Calculated properties

With r2SCAN on HSE06 geometries, we obtain for a tin–aluminum defect pair (Sn_Si–Al_Si) in low quartz (SiO2) (charge 0, spin 1/2, about C1 symmetry, nucleus: Al with 4 O at 1.69 to 1.82 Å, part of the defect, 1.82 Å from the atom with the most spin) (remark: HSE06, which gave the structure, may spread the hole too far; the isotropic part lacks core polarization) an isotropic ²⁷Al hyperfine coupling a of -27.4 MHz and an axial ²⁷Al hyperfine coupling b (A∥ = a + 2b) of 0.45 MHz.

Calculations on technetium substituting for aluminum (Tc_Al) in alpha-Al2O3 (charge +2, spin 1, about C1 symmetry, nucleus: Al with 6 O at 1.79 to 2.12 Å, 2.88 Å from the atom with the most spin) with HSE06 (remark: the isotropic part lacks core polarization) yield an isotropic ²⁷Al hyperfine coupling a of 6.81 MHz and an axial ²⁷Al hyperfine coupling b (A∥ = a + 2b) of 1.02 MHz.

Calculations on a vacancy–beryllium defect pair (V_N–Be_Al) in 2H-AlN (charge -1, spin 1/2, about Cs symmetry, nucleus: Al with 4 N at 1.86 to 1.91 Å, 5.86 Å from the atom with the most spin, mean of 2 alike) with r2SCAN on HSE06 geometries (remark: the isotropic part lacks core polarization) yield an isotropic ²⁷Al hyperfine coupling a of 17.5 MHz and an axial ²⁷Al hyperfine coupling b (A∥ = a + 2b) of 1.51 MHz.

Calculations on a nitrogen–aluminum defect pair (N_O–Al_Hf) in ordered Hf0.5Zr0.5O2 (Pc) (polar orthorhombic phase, Hf and Zr in alternate (001) planes, charge -1, spin 1/2, on the O site with 2 Hf and 1 Zr at a mean 2.11 Å, about C1 symmetry, nucleus: Al with 5 O at 1.91 to 2.06 Å and 1 N at 1.97 Å, part of the defect, 1.97 Å from the atom with the most spin) with DD-PBE0 on HSE06 geometries (remark: this charge is never the stable one; the isotropic part lacks core polarization) yield an isotropic ²⁷Al hyperfine coupling a of -35.7 MHz and an axial ²⁷Al hyperfine coupling b (A∥ = a + 2b) of 0.89 MHz.

With r2SCAN on HSE06 geometries, we obtain for a manganese–aluminum defect pair (Mn_Ga–Al_Ga) in wurtzite GaN (P6_3mc) (charge +1, spin 3/2, about C1 symmetry, nucleus: Al with 4 N at 1.88 to 1.90 Å, part of the defect, 3.21 Å from the atom with the most spin) (remark: the isotropic part lacks core polarization) an isotropic ²⁷Al hyperfine coupling a of 6.81 MHz and an axial ²⁷Al hyperfine coupling b (A∥ = a + 2b) of 0.77 MHz.